In3Ag4Sc2 [P-3m1] | r2SCAN | interband ε2 at 3 eV 14 | interband ε2 at 5 eV 5.2
ordered Sr0.5Ca0.5Mg2Pt [Amm2] | r2SCAN | optical dielectric constant (real part, 633 nm) -9.5 | imaginary part of the dielectric constant at a wavelength of 633 nm 10